DFT results

Mg3Hf2NbN6 (C2/m) / r²SCAN / ⟨V_Bader⟩(Mg): 4.8 Å3 / ⟨V_Bader⟩(Hf): 10.2 Å3 / ⟨V_Bader⟩(Nb): 10.4 Å3 / ⟨V_Bader⟩(N): 14.4 Å3